Calculated properties

According to r²SCAN0, ReRb$_3$O$_5$ (P2$_1$, #4) has a static k value of 6.
According to B3LYP, ordered Sn$_{0.25}$Ge$_{0.75}$Se (R3, #146) has a static k value of 16.
According to r²SCAN+U, with HSE06's ε∞, NiSrBa$_3$O$_5$ (P4/nmm, #129) has a static k value of 38.
According to HSEsol, AlZnLiAs$_2$ (P-4m2, #115) has a static k value of 12.
At the r²SCANh level, GaGeSi$_3$As (P2$_1$2$_1$2$_1$, #19) shows a static k value of 12.
At the r²SCAN level, AlNa$_2$KF$_6$ (R3, #146) shows a static k value of 7.
At the r²SCAN level, WMg$_2$CaN$_4$ (Pmn2$_1$, #31) shows a static k value of 9.
At the r²SCAN, with HSE06's ε∞ level, VTaTiO$_6$ (P4$_2$nm, #102) shows a static k value of 52.